bare W(110), reaction HfCp(NMe2)3 → C11H22HfN3* + H* (by C-H scission; HfCp(NMe2)3 = (cyclopentadienyl)tris(dimethylamido)hafnium) at a full inhibitor layer of ethanol (bound by EtOH → C2H5O* + ½ H2; 6.7 per nm²), less one molecule per cell,, 1.48 nm² cell, gas at 10 Pa by transition-state theory on r2SCAN+rVV10 (remark: not checked against measurements; a product has no bond to the surface, and might desorb; the inhibitors move aside, over an unknown barrier; the reference layer relaxed to a lower form; with estimated vibrations) → log10 of the reverse rate constant in s⁻¹ (250 °C) 2.2
bare Ru(0001) surface, reaction Ru(chd)(CO)3 → Ru(chd)(CO)2* + CO* (Ru(chd)(CO)3 = tricarbonyl(1,3-cyclohexadiene)ruthenium) at a full inhibitor layer of ethanol (bound by EtOH → C2H5O* + ½ H2; 5.7 per nm²), 1.57 nm² supercell, gas pressure 10 Pa by transition-state theory on optB88-vdW//r2SCAN+rVV10 (remark: not checked against measurements; a spectator ligand has slipped on or left its metal; from a constrained structure, not a true saddle; the inhibitors move aside, over an unknown barrier; the top may be a constrained point on the way into the layer; with estimated vibrations) → log10 of the reverse rate constant in s⁻¹ (250 °C) -4.2